## Ca₂Pd₃Al (space group No. 166)
r²SCAN results
ρ: 6.26 g/cm3
E_hull (compound itself excluded from the hull): -31 meV per atom
cohesive energy of the solid: 4.16 eV per atom
total density of states (TDOS) at EF: 0.41 per eV per atom

## Hf₃GeO₈ (space group No. 1)
r²SCAN results
ρ: 9.17 g/cm3
E_hull (compound itself excluded from the hull): 53 meV per atom
cohesive energy of the solid: 7.07 eV per atom

## Ba₇CaTi₈O₂₄ (space group No. 160)
r²SCAN+rVV10 results
ρ: 5.80 g/cm3
E_hull (compound itself excluded from the hull): 13 meV per atom
cohesive energy of the solid: 6.62 eV per atom

## LuPt₂Zn (space group No. 225)
r²SCAN results
ρ: 15.29 g/cm3
cohesive energy of the solid: 5.20 eV per atom
total density of states (TDOS) at EF: 0.443 per eV per atom

## RhIr₂PtAl₄ (space group No. 123)
r²SCAN results
ρ: 12.06 g/cm3
E_hull (compound itself excluded from the hull): 54 meV per atom
cohesive energy of the solid: 6.00 eV per atom
total density of states (TDOS) at EF: 0.31 per eV per atom

## Ti₆RuBi₂ (space group No. 189)
r²SCAN results
ρ: 7.94 g/cm3
cohesive energy of the solid: 4.57 eV per atom
total density of states (TDOS) at EF: 0.72 per eV per atom

## Pt₂Ga₃ (space group No. 164)
r²SCAN results
ρ: 12.17 g/cm3
E_hull (compound itself excluded from the hull): 20 meV per atom
cohesive energy of the solid: 4.62 eV per atom
total density of states (TDOS) at EF: 0.25 per eV per atom

## AgAsS₂ (space group No. 36)
r²SCAN+rVV10 results
ρ: 4.74 g/cm3
E_hull (compound itself excluded from the hull): 78 meV per atom
cohesive energy of the solid: 3.20 eV per atom
experiment: AgAsS2 (smithite, C2/c): density 4.9 g/cm³